Computed values

Q: What does r²SCAN on HSE06 geometries give for vanadium (V, which isn't a vacancy) on Hf's site in monoclinic HfO2 (P21/c) (charge +2, spin 1/2, about C1 symmetry, nucleus: V with 6 O at 1.73 to 2.25 Å, part of the defect, 2.85 Å from the atom with the most spin) (remark: not checked against measurements; a lower, rearranged state exists)?
A: The ⁵¹V quadrupolar coupling constant is -3.03 MHz.

Task: estimate the DD-PBE0 on HSE06 geometries result for Sc on Si's site next to vanadium (V, which isn't a vacancy) on Si's site in 4H-SiC (P63mc) (4H polytype, charge -1, spin 1/2, on the quasi-cubic site of Si and the quasi-cubic site of Si, about C1 symmetry, nucleus: V with 4 C at 1.88 to 2.00 Å, part of the defect and with the most spin) (remark: not checked against measurements).
Answer: ⁵¹V quadrupolar coupling constant -4.29 MHz